With r2SCAN+rVV10, we obtain for the ligand transfer F* + Si(CH3)3(NMe2) → NMe2* + SiF(CH3)3, which hands NMe2 to a top Hf atom (originally bonded to 6 F) on amorphous HfF4 (a-HfF4) (cell area 1.39 nm²) (remark: one site of one small amorphous model) a Bader charge of the reacting F atom at the transition state of -0.83 e, a Bader charge of the reacting Hf atom at the transition state of 2.83 e, a Bader charge of the reacting Si atom at the transition state of 2.94 e and a Bader charge of the reacting N atom at the transition state of -1.29 e. Calculations on the ligand transfer F* + SiCl3(CH3) → Cl* + SiFCl2(CH3), which hands Cl to a top Zr atom (originally bonded to 5 F and 3 O) on F-covered monoclinic ZrO2(-111), 18.0 F atoms/nm² (cell area 1.33 nm²) with r2SCAN+rVV10 (remark: the starting site has a lower form; the surface is metastable, as it has a lower form) yield a Bader charge of the reacting F atom at the transition state of -0.81 e, a Bader charge of the reacting Si atom at the transition state of 2.97 e and a Bader charge of the reacting Cl atom at the transition state of -0.68 e.